Calculated properties

compound	symmetry	case	method	remark	calculated E_g [eV]	measured
Pt2SnSe6	C2/m	-	HSE06+D3(BJ)	-	1.0	-
IrNb5	C2/m	-	HSE06	-	0.0	-
cesium bismuth telluride	C2/m	-	HSEsol	-	0.8	band gap = 0.08 eV (approximate)
PbSrK2I6	Fm-3m	in the unit cell of K2CaPbI6	HSE06	-	3.9	-
silver pyrosilicate	P2/c	[010] axis strained uniaxially by +1.5%	r²SCAN0	-	2.4	-
Ni2ZrSi2	I4/mmm	(100) plane strained biaxially by -2%	HSE06	-	0.0	-
Be4Mg2Se3Te3	P3m1	-	evGW@r²SCAN	-	2.7	-
ZnCu2SiSSe3	P1	-	rev-vdW-DF2+U	-	1.4	-
C18H4Cl4As4S4	P-1	-	HSE06+D3	doubtful: the cells may differ in a second way, such as a distortion that only some of them made, so their differences needn't come from the stated change	1.6	-
B2 AlPd	Pm-3m	-	GW (G0W0@PBEsol)	-	0.0	-
Ni2GdP2	I4/mmm	-	PBEsol+SOC	-	0.0	-
ScInB2N4	I-42m	-	rSCAN	-	2.5	-